With HSE06 hybrid DFT, we obtain for Si on the N site in w-AlN (ground-state structure at each charge state q) (remark: not checked against measurements) a (+1/0) charge transition level above the VBM at -1.5% hydrostatic volume change of 2.316 eV, a (+1/0) charge transition level above the VBM at +1.5% hydrostatic volume change of 2.251 eV, a CTL (+1/0) referenced to the valence band edge, -2% in-plane biaxial strain on (001) of 2.532 eV, a CTL (+1/0) referenced to the valence band edge, +2% in-plane biaxial strain on (001) of 2.040 eV, a Fermi level above EV at which the stable charge state changes between +1 and 0, for the lowest-energy defect orientation at -1% strain under uniaxial stress along [100] of 2.293 eV and a Fermi level above EV at which the stable charge state changes between +1 and 0, for the lowest-energy defect orientation at +1% strain under uniaxial stress along [100] of 2.265 eV. Calculations on a complex of interstitial F and Cl on the C site in 4H-SiC (P6₃mc) (ground-state structure at each charge state q) with HSE06 hybrid DFT (remark: not checked against measurements) yield a (+1/0) charge transition level above the VBM at -1.5% hydrostatic volume change of 2.476 eV, a (+1/0) charge transition level above the VBM at +1.5% hydrostatic volume change of 2.443 eV, a CTL (+1/0) referenced to the valence band edge, -2% in-plane biaxial strain on (001) of 2.453 eV, a CTL (+1/0) referenced to the valence band edge, +2% in-plane biaxial strain on (001) of 2.270 eV, a Fermi level above EV at which the stable charge state changes between +1 and 0, for the lowest-energy defect orientation at -1% strain under uniaxial stress along [100] of 2.393 eV and a Fermi level above EV at which the stable charge state changes between +1 and 0, for the lowest-energy defect orientation at +1% strain under uniaxial stress along [100] of 2.394 eV. Calculations on interstitial Mo in monoclinic HfO2 (P21/c) (in its lowest form at each charge) with HSE06 hybrid DFT (remark: the supercell may bias an open shell's anisotropy; not checked against measurements) yield a (+2/+1) charge transition level above the VBM at -1.5% hydrostatic volume change of 3.632 eV, a (+2/+1) charge transition level above the VBM at +1.5% hydrostatic volume change of 3.370 eV, a CTL (+2/+1) referenced to the valence band edge, -2% in-plane biaxial strain on (001) of 3.471 eV, a CTL (+2/+1) referenced to the valence band edge, +2% in-plane biaxial strain on (001) of 3.481 eV, an ε(+2/+1) − E_VBM under [100] uniaxial stress at -1% strain of 3.613 eV and an ε(+2/+1) − E_VBM under [100] uniaxial stress at +1% strain of 3.363 eV.